{"formula": "trigonal MgHg2STe2", "sg": "P3m1", "xc": "PBEsol", "second-order elastic constant C44 [GPa]": 11.69, "Poisson's ratio (Hill)": 0.352, "longitudinal wave velocity of the polycrystalline aggregate [km s⁻¹]": 3.095, "speed of sound (shear waves, polycrystal) [km s⁻¹]": 1.478, "θ_D from elastic constants [K]": 158.3}
{"formula": "tetragonal Fe5RhPt2", "sg": "I4/mmm", "xc": "PBEsol+DMFT", "maximum PM-phase persistent d-shell moment [Bohr magnetons]": 2.207, "largest equal-time local magnetic moment of any d shell [Bohr magnetons]": 2.591}
{"formula": "monoclinic SnS (tin(II) sulfide)", "sg": "P2_1/m", "experimental value": "SnS (orthorhombic, Pnma): hole mass = 0.95 m_e (density-of-states)", "xc": "LDA", "hole effective mass (harmonic mean over directions) [m0]": 0.169}
{"formula": "trigonal BaBe2ZnB2O6F2", "sg": "P-3", "xc": "HSE06", "enthalpy of formation [eV atom⁻¹]": -2.86}